Computed values

Fe3CoPtNi in P4mm; WC; density of states within about 0.2 eV of the Fermi level: 0.966 states/eV per atom; spin polarisation near the Fermi level: -62.96 %; largest spin moment on one atom: 2.767 μB
permingeatite (Cu3SbSe4), -2.25% (110) biaxial strain; DFT-r2SCAN; density of states within about 0.2 eV of the Fermi level: 0.261 states/eV per atom; energy relative to the unstrained cell: 7.670 meV/atom; mean in-plane stress, positive in tension: -2.314 GPa